Computed values

We ran PET-OMAD-S (machine-learned potential) on the (110) surface of Ti$_4$Ta$_2$C$_5$ (C2/m) (8.8 Å film) and found that its γ$_{surf}$ is 3.0 J/m². We ran PBEsol on Ni$_6$AgBi (P4/mmm) and found that its density of electronic states g(E) within roughly 0.4 eV on either side of the Fermi level is 1.358 states/eV per atom, its spin polarization around the Fermi energy is -22.82 %, its Hill shear modulus is 60.21 GPa, its modulus of elasticity (Hill average) is 162.1 GPa, its elastic stiffness constant C$_{11}$ is 283.6 GPa and its elastic stiffness constant C$_{12}$ is 103.1 GPa. We ran r2SCAN+SOC on a Pb-on-Ga substitution (Pb$_\text{Ga}$) (next to 4 As) in GaAlAsSb (R3m) (1 in 8) and found that its ΔE$_{sub}$ is 1.4 eV. We ran HSE12s on the (001) surface of SiSn (Fmmm) (11.0 Å film, hydrogen-capped) (remark: doubtful: this k-mesh is coarse for a metal) and found that its electron affinity is 4.0 eV.